DFT-r2SCAN gives Sr3CoC3P2N in #6 an alloy formation enthalpy from the P63/m parent compounds Sr3CoC3N3 and Sr3CoC3P3 of 10.23 meV atom⁻¹.